Q: What does r2SCAN give for hexagonal Sc₃Ni₂In₄ in P6̄, no. 174?
A: The CIE L* is 78, the CIELAB a* is 1, the yellowness (b*) is 2 and the metric chroma C*_ab is 3.

Task: estimate the r2SCAN result for delta-MoN in P6₃mc, no. 186.
Answer: CIE L* 78, CIELAB a* 2, yellowness (b*) 3 and metric chroma C*_ab 4

Q: What does r²SCAN+rVV10 give for monoclinic Tl₃BiPo in P2₁/m, no. 11?
A: The CIE L* is 80, the CIELAB a* is 1, the yellowness (b*) is -2 and the metric chroma C*_ab is 2.

Q: What does r2SCAN give for monoclinic CaMg₂Ga₄ in C2/c, no. 15?
A: The CIE L* is 80, the CIELAB a* is 1, the yellowness (b*) is -1 and the metric chroma C*_ab is 2.

Task: estimate the r2SCAN result for BaMg2ZnGe in I4mm.
Answer: CIE L* 79, CIELAB a* 4, yellowness (b*) 6 and metric chroma C*_ab 7

Task: estimate the r2SCAN result for orthorhombic La₂Ni₃Zn in Fmmm, no. 69.
Answer: CIE L* 82, CIELAB a* -1, yellowness (b*) 1 and metric chroma C*_ab 2

Q: What does r2SCAN give for trigonal EuPdTeO₆ in P312, no. 149?
A: The CIE L* is 49, the CIELAB a* is -2, the yellowness (b*) is -7 and the metric chroma C*_ab is 7.

Q: What does r2SCAN give for tetragonal CaHfIr₂Al in I4̄m2, no. 119?
A: The CIE L* is 73, the CIELAB a* is 4, the yellowness (b*) is -3 and the metric chroma C*_ab is 5.

Task: estimate the r2SCAN result for tetragonal Ca₂Mg in I4/mmm, no. 139.
Answer: CIE L* 86, CIELAB a* 3, yellowness (b*) 13 and metric chroma C*_ab 13

Q: What does r2SCAN give for MoMn4Al in F-43m?
A: The CIE L* is 81, the CIELAB a* is -1, the yellowness (b*) is 2 and the metric chroma C*_ab is 3.

Task: estimate the r2SCAN result for tetragonal Zr₄NiGa in I422, no. 97.
Answer: CIE L* 79, CIELAB a* 0.00, yellowness (b*) 0.00 and metric chroma C*_ab 1

Task: estimate the r2SCAN result for tetragonal Mg₃InGa₂ in P4/mmm, no. 123.
Answer: CIE L* 88, CIELAB a* -1, yellowness (b*) -6 and metric chroma C*_ab 6